According to r2SCAN on r2SCAN+rVV10 geometries, a Cl atom (bonded to Hf of the surface; accepting an H bond from O) of reacted SiH3Cl (split into SiH3 (on Hf and O) and Cl (on Hf)) on hydroxylated (1̄11) surface of monoclinic HfO₂ with 2.3 terminal and 2.3 bridging OH groups per nm² (adsorbed at an areal density of 0.76/nm²) (remark: other products may be lower) has a Bader charge of Cl (ground state) of -0.72 e, a Bader charge of Cl (with the core hole, counting its charge) of 0.04 e and an adsorbate's gain of Bader electrons with the core hole (which overstates the charge transfer) of 0.21.

At the r2SCAN on HSE06 geometries level, a substitutional Mg atom (Mg_{Si}) in Si (charge 0, spin 1, about C3v symmetry, nucleus: Si with 4 Si at 2.34 to 2.36 Å, 5.78 Å from the atom with the most spin, mean of 3 alike) shows a net spin on the atom (in its Voronoi cell) of 0.009 electrons.